Simulation summary

crystal & system & theory & remark & result \\
\hline
amorphous Al2O3 & Ti interstitial defect (Ti_i), averaged over sites & HSE06 & this method failed its lab check; a learned potential made the glass & transition level above valence band (+3/+2) 3.01 eV; transition level below conduction band (+3/+2) 2.46 eV; transition level above valence band (+2/+1) 4.14 eV; transition level below conduction band (+2/+1) 1.33 eV; transition level above valence band (+1/0) 4.60 eV; transition level below conduction band (+1/0) 0.87 eV \\
amorphous ZnSnO3 & interstitial O, mean over sites & r2SCAN & the same calculation in HSE06 failed its lab check; a learned potential made the glass & transition level above valence band (+1/0) 0.20 eV; transition level above valence band (0/-1) 1.13 eV; transition level above valence band (-1/-2) 0.70 eV; transition level above valence band (0/-2) 0.91 eV \\
amorphous SnO2 & interstitial Cl, mean over sites & HSE06 & this method failed its lab check; a learned potential made the glass; often metastable & transition level above valence band (+1/0) 2.41 eV; transition level below conduction band (+1/0) -0.10 eV \\
amorphous HfSiO4 & O-site F (F_O), averaged over sites & r2SCAN & the same calculation in HSE06 failed its lab check; a learned potential made the glass & transition level above valence band (+1/0) 4.19 eV; transition level above valence band (0/-1) 3.74 eV; transition level above valence band (+1/-1) 3.97 eV \\
amorphous Zr2Al2O7 & O vacancy, mean over sites & HSE06 & this method failed its lab check; a learned potential made the glass & transition level above valence band (-1/-2) 4.82 eV; transition level below conduction band (-1/-2) 0.45 eV; transition level above valence band (+2/0) 4.02 eV; transition level below conduction band (+2/0) 1.25 eV; transition level above valence band (0/-2) 4.79 eV; transition level below conduction band (0/-2) 0.48 eV \\
amorphous TiO2 & Ti-site Fe (Fe_Ti), averaged over sites & HSE06 & this method failed its lab check; a learned potential made the glass; the carrier often lies away from the defect & transition level above valence band (-2/-3) 3.66 eV; transition level below conduction band (-2/-3) 0.59 eV \\
amorphous Sc2O3 & O vacancy (V_O), averaged over sites & HSE06 & this method failed its lab check; a learned potential made the glass & transition level above valence band (-1/-2) 5.27 eV; transition level below conduction band (-1/-2) 0.21 eV; transition level above valence band (+2/0) 4.29 eV; transition level below conduction band (+2/0) 1.20 eV; transition level above valence band (0/-2) 5.15 eV; transition level below conduction band (0/-2) 0.33 eV \\
amorphous SiN1.333 & Ni interstitial defect (Ni_i), averaged over sites & HSE06 & this method failed its lab check in oxides; a learned potential made the glass & transition level above valence band (+2/+1) 0.94 eV; transition level below conduction band (+2/+1) 3.27 eV; transition level above valence band (+1/0) 2.51 eV; transition level below conduction band (+1/0) 1.70 eV \\